compound, symmetry, case, theory, result
tetragonal NbRu2Ni, P4/mmm, -, AM05, mean atomic volume 13 Å^3/atom
tetragonal SrMo2Si2C, P4/mmm, +1.2% shear strain between [100] and [001], DFT-HSE06, wavenumber of the lowest-lying optical phonon at the Brillouin zone centre (negative if imaginary) 140.6 cm⁻¹
orthorhombic GaAl2NP2, Imm2, at 3 GPa, DFT-PBEsol, wavenumber of the lowest-lying optical phonon at the Brillouin zone centre (negative if imaginary) 125.7 cm⁻¹; mean phonon thermal conductivity κph at a temperature of 300 K 28.53 W/(m K); lattice thermal conductivity (κxx + κyy + κzz)/3 at 300 K with one isotope per element 29.08 W/(m K)
monoclinic SrCa5O6, C2/m, -, SevenNet-0 (machine-learned potential), mean atomic volume 15 Å^3/atom